Simulation summary

Calculations on KRhSn [P4/nmm] with r2SCAN yield a mass density of 5.21 g/cm^3, an energy relative to the most stable decomposition products of -57 meV atom⁻¹, a cohesive energy of the solid of 3.57 eV atom⁻¹ and a density of states at the Fermi energy of 0.14 per eV per atom.
With r2SCAN+rVV10, we obtain for CdZnPb2Sb4 [#82] a net magnetization of 0.00 μB/atom.
Calculations on CaLa2Ni6 [#191] with r2SCAN yield an average volume per atom of 18.6 Å^3/atom.
Calculations on HfZnAl [#74] with r2SCAN yield an incompressibility of 126 GPa.
With the study of a defect (r2SCAN, against HSE06's band edges), we obtain for interstitial Ni in AgCuCdGeSe4 [I-4] a defect formation energy for a midgap Fermi level, minimized over the allowed atomic chemical potentials of 1.53 eV and a formation energy of the interstitial with the Fermi level at midgap, referenced to the pure element of 1.00 eV.
With HSE06, we obtain for Ga2AlP3 [I-4m2] a calculated lowest direct bandgap of 2.51 eV and a calculated band gap including spin-orbit coupling of 2.25 eV.
Calculations on AgZnGaTe3 [#20] with the study of doping limits (r2SCAN+rVV10, against HSE06's band edges) yield an EF − EV at the p-type doping limit of 0.11 eV and a depth of the n-type pinning level below the bottom of the conduction band of 0.61 eV.
Calculations on a Bi4InS7(001) slab [#8] with r2SCAN+rVV10 yield a γ_surf of 0.30 J m-2.
Calculations on InGaAl2O6 [#12] with r2SCAN+rVV10 yield a mass density of 5.25 g/cm^3, an energy relative to the most stable decomposition products of 63 meV atom⁻¹ and a cohesive energy of the solid of 5.66 eV atom⁻¹.
Calculations on Zr4AlC2 [#63] with r2SCAN yield an average volume per atom of 16.7 Å^3/atom.
Calculations on Cu2HgSiSe4 [#121] with r2SCAN+rVV10 yield an incompressibility of 70 GPa.
Calculations on a Nb3Se4(10-10) slab [#176] with r2SCAN yield a r2SCAN-calculated hydrogen adsorption energy ΔE_H of -1.00 eV, a r2SCAN-calculated nitrogen adsorption energy ΔE_N of -1.97 eV and a difference in adsorption energies (H minus N) at the r²SCAN level of 0.967 eV.